compound  symmetry  system  theory  surface formation energy [J/m²]
AlPS4  I-4  (100) surface, 11.1 Å film  DFT-PBEsol  0.4
MnP-type PdSi  Pnma  (001) surface, 12.3 Å film  DFT-PBE  1.5
1T-nickel ditelluride  -  (10-10) face, 6.7 Å thick  DFT-PBEsol  0.5
HfTiNbN₃  I4mm, no. 107  (110) face, 8.7 Å thick  PET-OMat-S (machine-learned potential)  1.1